{"compound": "aqueous conversion of [Fe(NH3)(H2O)5]²⁺ (octahedral, quintet) to [Fe(NH3)(H2O)4]²⁺ (trigonal bipyramidal, quintet)", "system": "reaction balanced with liquid water", "method": "ωB97M-V/SMD//B3LYP-D4 with no outer waters", "remark": "not checked against measurements", "Gibbs energy change under standard-state conditions at 25 °C [kJ mol⁻¹]": 13.5}
{"compound": "oxygen vacancy in amorphous InGaZnO4 (cooling rate 270 K/ps)", "system": "168-atom model no. 1", "method": "r²SCAN + transition-state theory", "remark": "a learned potential made the glass; not checked against measurements; corrected for the glass's own relaxation", "diffusion activation energy of the defect (charge state +2, 100–400 °C) [eV]": 1.46, "log10 of the frequency factor D0 for diffusion in cm²/s, charge +2, 100–400 °C": -1.0}